formula; symmetry; method; result
EuNi2As2; I4/mmm; DFT-r2SCAN; "reflectance (450 nm) 30 %; reflectance (550 nm) 53 %; reflectance (633 nm) 54 %; reflectance (650 nm) 54 %"
In₄Sb₃Se; I4̄2m; r²SCAN+rVV10; "electrons per atom (filled shells, In 5s) 1.2; band centre from the Fermi level (filled shells, In 5s) -6.66 eV; electrons per atom (filled shells, In 5p) 1.7; electrons per atom (filled shells, Sb 5s) 1.5; band centre from the Fermi level (filled shells, Sb 5s) -10.34 eV; electrons per atom (filled shells, Sb 5p) 3.5"
cesium lithium plutonium sulfide CsLiPuS₃; P2₁/m; r²SCAN+rVV10; "field gradient Vzz (Cs) -6.17 ×10²¹ V/m²; field gradient's asymmetry (Cs) 0.75; quadrupole coupling size (Cs) 0.511 MHz; highest NQR line (Cs) 0.103 MHz; field gradient Vzz (Li) 0.048 ×10²¹ V/m²; field gradient's asymmetry (Li) 0.59"
intermetallic Sc₆RhCu₂; Immm; DFT-r2SCAN; "permittivity at 633 nm (ε1) -2.5; permittivity at 633 nm (ε2) 21"
potassium iron chloride K₆FeCl₈; Immm; r²SCAN+U+rVV10; electron mass (along a) 23 m_e
Ba3LaB24; P4/mmm; DFT-r2SCAN; bulk modulus 159 GPa
sodium copper zinc chloride NaCuZn₂Cl₆; C2/c; r²SCAN+rVV10 shifted to the HSE06 gap; "refractive index at long wavelengths 1.74; electronic permittivity 3.02; refractive index at 589 nm 1.77; birefringence at long wavelengths 0.025; birefringence at 589 nm 0.026; Abbe number 37"
gallium tantalum niobium sulfide Ga₂TaNb₂S₆; R32; r²SCAN+rVV10; "reflectance (450 nm) 40 %; reflectance (550 nm) 38 %; reflectance (633 nm) 37 %; reflectance (650 nm) 36 %"
intermetallic Ni₅AuZn₆; Cmmm; DFT-r2SCAN; "interband ε2 (3 eV) 8.3; interband ε2 (5 eV) 6.4"
cubic perovskite TlMnCl3; Pm-3m; r²SCAN+U+rVV10; "field gradient Vzz (Tl) 0.00 ×10²¹ V/m²; field gradient Vzz (Mn) 0.00 ×10²¹ V/m²; field gradient Vzz (Cl) 8.51 ×10²¹ V/m²; field gradient's asymmetry (Cl) 0.00; quadrupole coupling size (Cl) 16.8 MHz; highest NQR line (Cl) 8.40 MHz"
potassium nickel scandium sulfide KNiScS₃; P2₁/m; r²SCAN shifted to the HSE06 gap; "refractive index at 589 nm (at 5° from b) 1.08; refractive index at 589 nm (at 30° from a) 2.26; refractive index at 589 nm (at 49° from c) 2.99"
intermetallic RuRh₇; Fm3̄m; DFT-r2SCAN; "shear modulus 170 GPa; Young's modulus 426 GPa; Poisson ratio 0.25; density 12.5 g/cm³; hydrostatic bulk modulus 290 GPa; universal anisotropy index 0.29"